Calculations on the (110) surface of CaLaSn2 [Amm2] with r2SCAN yield an E_surf of 0.7 J m-2.